Computed values

amorphous InZnO_x (In/Zn = 1/5), Zn atom (bonded to 4 O; 2.82 Å from the defect) at an O vacancy with one H 2.3 Å away (charge -1; as H on metal; the missing O was bonded to 1 In and 4 Zn; the metals nearest to the vacant site are Zn at 1.5 Å, Zn at 1.7 Å, Zn at 2.0 Å, Zn at 2.4 Å and In at 2.4 Å)
functional: r²SCAN
remark: such values missed their lab check; a learned potential made the glass; it may ionize in a larger cell; metals trap two of the electrons, and in HSE06 such forms are almost never as stable as charge +1
⁶⁷Zn NMR quadrupolar coupling parameter C_Q: -9.1 MHz
asymmetry parameter η of the electric field gradient tensor: 0.48

dissociation of WCl₂Br₃ into WClBr₃ and Cl in the gas phase
functional: CCSD(T)//ωB97X-D3(BJ)
remark: not checked against measurements; some of this molecule's thresholds have a large triples correction
energy required to break the bond at T = 0 K: 2.65 eV

baddeleyite (zirconium oxide), Ga(Zr)-V(O), charge -2, spin 1/2, on the O site with 3 Zr at a mean 2.09 Å, about C1 symmetry, nucleus: Zr with 7 O at 2.04 to 2.27 Å, 3.46 Å from the atom with the most spin
functional: PBEsol on HSE06 geometries
remark: hardly checked against measurements for such a metal; much of the isotropic part may be the PAW potential's error; the isotropic part is numerically unsure by about 3 MHz; the orbital term is left out, and may be large; the isotropic part lacks core polarization
a_iso(⁹¹Zr): -10.3 MHz

amorphous In-Zn oxide (In:Zn = 1:1), mean spectrum of 8 random O atoms, defect-free, quenched sample 7, 1 eV broadening, energy scale calibrated to ZnO's measured peak
functional: r²SCAN with a full core hole
remark: such values missed their lab check; a learned potential made the glass
O K-edge absorption threshold (taken at a cross-section of 0.25 Mb): 531.45 eV
centre of gravity of the oxygen K-edge X-ray absorption spectrum over 528–548 eV: 538.40 eV
location of the 1st of 2 maxima in the O K-edge absorption cross-section: 533.8 eV
E_peak (O K-edge XAS, 2nd of 2 peaks): 537.4 eV